First-principles data

| Crystal | Space group | System | Theory | Result |
|---|---|---|---|---|
| Au₃Cu₂In intermetallic | No. 187 | on the lattice of Au3Ag2In | PBEsol | mean nearest-neighbour (NN) spacing 2.794 Å; Cu-site bond length averaged over the 12 nearest neighbours 2.887 Å |
| NaLiZrSe3 | C2/m | +1.6% biaxial strain in the (001) plane, other dimensions held | HSE06 | mean nearest-neighbour (NN) spacing 2.752 Å; shortest bond length from Se to its first coordination sphere 2.700 Å; longest Se–neighbour distance in the first coordination sphere 3.008 Å |
| indium nitride | - | +1.5% shear strain between [1-100] and [0001] | r2SCAN | mean nearest-neighbour (NN) spacing 2.162 Å; shortest bond length from In to its first coordination sphere 2.162 Å; longest In–neighbour distance in the first coordination sphere 2.173 Å |
| rubidium lithium tantalum oxide (RbLiTa₂O₆) | No. 25 | on the lattice of KLiTa2O6 | PBEsol | mean nearest-neighbour (NN) spacing 2.029 Å; Rb-site bond length averaged over the 12 nearest neighbours 2.841 Å |
| In₄As₃Sb | No. 160 | -1.5% biaxial strain in the (0001) plane, other dimensions held | r2SCAN | mean nearest-neighbour (NN) spacing 2.645 Å; shortest bond length from As to its first coordination sphere 2.619 Å; longest As–neighbour distance in the first coordination sphere 2.645 Å |
| Ga₇P₃As₂Sb₂ | No. 160 | +2.4% shear strain between [11-20] and [0001] | r2SCAN | mean nearest-neighbour (NN) spacing 2.431 Å; shortest bond length from As to its first coordination sphere 2.454 Å; longest As–neighbour distance in the first coordination sphere 2.475 Å |
| Hg₃Cd₃S₂Se₄ | No. 164 | on the lattice of Cd3Sn3S2Se4 | PBEsol | mean nearest-neighbour (NN) spacing 2.848 Å; Hg-site bond length averaged over the 6 nearest neighbours 2.893 Å |
| LaCuP | I41md | on the lattice of LaRhP | r2SCAN | mean nearest-neighbour (NN) spacing 2.649 Å; Cu-site bond length averaged over the 3 nearest neighbours 2.394 Å |
| InSrO₆I | No. 149 | on the lattice of RaInO6I | r2SCAN | mean nearest-neighbour (NN) spacing 2.032 Å; Sr-site bond length averaged over the 6 nearest neighbours 2.740 Å |
| BN | Fmm2 | +2% biaxial strain in the (010) plane, other dimensions held | r2SCAN+rVV10 | mean nearest-neighbour (NN) spacing 1.473 Å; shortest bond length from B to its first coordination sphere 1.473 Å; longest B–neighbour distance in the first coordination sphere 1.473 Å |
| Ga₆InAs₅Sb₂ | No. 44 | +2% biaxial strain in the (001) plane, other dimensions held | r2SCAN | mean nearest-neighbour (NN) spacing 2.555 Å; shortest bond length from As to its first coordination sphere 2.517 Å; longest As–neighbour distance in the first coordination sphere 2.649 Å |
| ZrTiS6 | Pm | +5.4% shear strain between [010] and [001] | r2SCAN+D3(BJ) | mean nearest-neighbour (NN) spacing 2.285 Å; shortest bond length from Zr to its first coordination sphere 2.562 Å; longest Zr–neighbour distance in the first coordination sphere 2.706 Å |